Q: What does DFT-r2SCAN give for Ag$_{2}$In$_{3}$AsS$_{4}$ (space group #36)?
A: The magnetic moment is 0.00 μB per atom.

Task: estimate the r²SCAN+rVV10 result for CdAlBiTe (space group #160).
Answer: magnetic moment 0.00 μB per atom

Task: estimate the r²SCAN+rVV10 result for MgAl8NO13F3 (space group P-1) (remark: the magnetic order is undecided).
Answer: magnetic moment 0.03 μB per atom

Q: What does r²SCAN+rVV10 give for Mg$_{3}$P$_{8}$Te$_{3}$ (space group #11)?
A: The magnetic moment is 0.00 μB per atom.

Task: estimate the r²SCAN+rVV10 result for Sn4W7S14Cl8 (space group P3).
Answer: magnetic moment 0.00 μB per atom

Q: What does r²SCAN+rVV10 give for AlGe2Si2As (space group P3m1)?
A: The magnetic moment is 0.00 μB per atom.

Task: estimate the r²SCAN+rVV10 result for Pt(SO$_{4}$)$_{2}$ (space group #12).
Answer: magnetic moment 0.00 μB per atom

Task: estimate the r²SCAN+rVV10 result for CsIn$_{5}$(TeO$_{3}$)$_{4}$Br$_{8}$ (space group #1).
Answer: magnetic moment 0.00 μB per atom

Q: What does DFT-r2SCAN give for Hf$_{4}$N$_{3}$ (space group #217)?
A: The magnetic moment is 0.03 μB per atom.

Task: estimate the r²SCAN+rVV10 result for Rb$_{2}$GeBr$_{6}$ (space group #225).
Answer: magnetic moment 0.00 μB per atom

Q: What does DFT-r2SCAN give for Li$_{2}$BeBCN (space group #187)?
A: The magnetic moment is 0.00 μB per atom.

Q: What does DFT-r2SCAN give for Sc$_{4}$MgRu$_{5}$ (space group #123) (remark: the magnetic order is undecided)?
A: The magnetic moment is 0.06 μB per atom.